Compound, Symmetry, Case, Functional, Result
triclinic cadmium pyroborate, P-1, "Cu_Cd defect (site 2 of 2), 1 in 8", r2SCAN meta-GGA, lattice parameter a 3.408 angstrom; b 6.395 angstrom; unit-cell parameter c 9.837 angstrom; mean dopant–neighbour distance over the 6 closest atoms 2.163 angstrom; relative change in mean atomic volume -2.328 %
PdTe2, Pnma, "neutral Pd vacancy, 24-atom cell", r2SCAN meta-GGA, DOS within ~0.4 eV of E_F 0.457 states/eV per atom